Simulation summary

## TiSi (titanium monosilicide) (space group Pnma), random substitution of silicon by titanium, 6.2 per 100 lattice sites, or 12% of the Si sites
LDA on PBEsol geometries results
remark: run without spin, though such a defect may be magnetic
density of states at the Fermi level: 0.64 states/(eV atom)

## amorphous gallium zinc oxide with an atomic Ga:Zn ratio of 5:1, O atom (bonded to 1 Ga and 2 Zn; to 1 Ga and 3 Zn without the defect; 1.61 Å from the defect) at interstitial H (charge +1; as a hydroxyl; nearest metals Zn at 2.4 Å, Ga at 2.6 Å, Ga at 2.6 Å, Zn at 2.8 Å and Zn at 2.8 Å)
r²SCAN results
remark: such values missed their lab check; a learned potential made the glass
quadrupole coupling C_Q of ¹⁷O: -3.05 MHz
field-gradient asymmetry η: 0.87

## one Pb atom on a freestanding ML h-BN membrane with a tetra-vacancy (N site and its three nearest-neighbour sites empty)
RPBE on r2SCAN+rVV10 geometries results
remark: the same calculation in r2SCAN+rVV10 missed its lab check
binding energy (at its deepest site, against the free atom, positive if bound): 4.00 eV
energy relative to the free atom (at the transition state for passing through): -3.83 eV
energy relative to an adatom on the pristine sheet (at its deepest site): -3.99 eV
energy relative to an adatom on the pristine sheet (at the transition state for passing through): -3.81 eV

## ClF3 adsorbed on the clean AlN(10-10) surface, coverage 1.08 per nm², reacted: split into Cl (on N) and 3 × F (on Al), 3 Cl-F bonds opened
HSE06-D3//r2SCAN+rVV10 results
remark: not checked against measurements
reactive adsorption energy from the gas (negative if exothermic): -11.20 eV

## substrate-free Hf0.5Zr0.5O2 film 6 cation layers thick, cut parallel to the (010) plane of the monoclinic P21/c crystal, Hf and Zr in alternate planes, with 2 × (O replaced by 2 F) on each face per 27 Å² cell
r2SCAN+rVV10 results
remark: not checked against measurements
surface stress along the cell's 5.11 Å edge (positive if tensile): 0.10 N/m
surface stress perpendicular to the cell's 5.11 Å edge (positive if tensile): -0.85 N/m
magnitude of the shear surface stress along the cell's 5.11 Å edge: 0.34 N/m

## interstitial H at the Al3Sc(111)/Ti-terminated TiN(111) coincidence interface, one solute atom per 0.87 nm², matched at 1:4 surface cells, rotated by 0°, TiN strained by -3.4% and -3.4%
r²SCAN results
remark: not checked against measurements; an idealized interface, with no sites tried inside the TiN; the conductor would break within itself first
free-surface segregation energy from an interstitial site in bulk Al3Sc (negative if bound) (solute on the Al3Sc fracture surface): -1.24 eV

## zinc-blende cadmium(II) sulfide (space group F-43m), point defect Mo_i
HSE06 results
remark: a lower state may be missing; a charge may not be stable; a further charge may be stable; this method missed its lab check
highest stable charge: 4 e

## Cu single atom on a free-standing 1H-MoS2 monolayer with a single O-for-S substitution in the top S layer, where it lands from above, in a periodic sheet of 81 atoms
HSE06+rVV10 on r2SCAN+rVV10 geometries results
highest filled level relative to the vacuum (on the atom's side): -4.60 eV
lowest empty level relative to the vacuum (on the atom's side): -4.13 eV

## gaseous In(OH)3, name: trihydroxoindium
ωB97X-D3(BJ) results
zero-point energy: 1.074 eV
lowest harmonic wavenumber: 114 cm-1
highest harmonic wavenumber: 3894 cm-1

## dangling bond of N3≡Ga• type near the SiO2 interface with both polar faces of Al0.25Ga0.75N, 0.6 Å into the Al0.25Ga0.75N from interface 1, the metal face, (0001), of Al0.25Ga0.75N against SiO2, total charge +1, reaction: Ga-H + H on an anion → bare Ga + H2
r2SCAN + transition-state theory with a kT/h prefactor results
remark: one path at one site in one model; the reactants have a lower arrangement; not checked against measurements
log10 of the zero-point-corrected forward rate per second (at 125 °C): 10.5
log10 of the zero-point-corrected forward rate per second (at 400 °C): 11.7

## zinc-blende InP (space group F-43m), As on In's site, neutral, 1e20 defects/cm³
HSE06 (partly with r2SCAN force constants) + T-matrix and Boltzmann transport results
remark: the same calculation in r2SCAN missed its lab check; from a small supercell, whose images affect the defect strongly
mean phonon-defect scattering rate (0.5 THz): 0.80 ns⁻¹
mean phonon-defect scattering rate (1 THz): 28 ns⁻¹
mean phonon-defect scattering rate (1.5 THz): 170 ns⁻¹
mean phonon-defect scattering rate (2 THz): 58 ns⁻¹
mean phonon-defect scattering rate (3 THz): 61 ns⁻¹

## Al_4 cluster on 1L-MoS2, lowest form found, unreacted with the surface
rev-vdW-DF2 results
remark: the same calculation in r2SCAN+rVV10 missed its lab check
binding energy per atom against isolated adatoms (positive if bound): 0.57 eV
energy to detach one atom as an isolated adatom: 1.34 eV
energy per atom relative to the bulk metal: 1.26 eV
binding energy per atom against free atoms (positive if bound): 2.09 eV
energy to split into adsorbed clusters of 2 and 2 atoms: 1.59 eV